Simulation summary

MgGeP2 [I-42d], +0.8% uniaxial strain along [001]
functional: DFT-PBEsol
volume: 22.0 Å3/atom

SrNi2Si [R-3m]
functional: r2SCAN+rVV10
ΔEf: -0.49 eV atom⁻¹

NbPt2S3Se3 [P3m1]
functional: rVV10
B0: 48 GPa

Sr2SiO4 [Fddd]
functional: MACE-MPA-0 (machine-learned potential)
Hill-averaged shear modulus GH: 35.02 GPa
VRH-averaged elastic modulus E: 92.21 GPa
Voigt-Reuss-Hill Poisson ratio ν_VRH: 0.316
polycrystalline longitudinal elastic wave velocity vl: 5.682 km s⁻¹
speed of sound (shear waves, polycrystal): 2.945 km s⁻¹
θD from the mean sound velocity: 391.9 K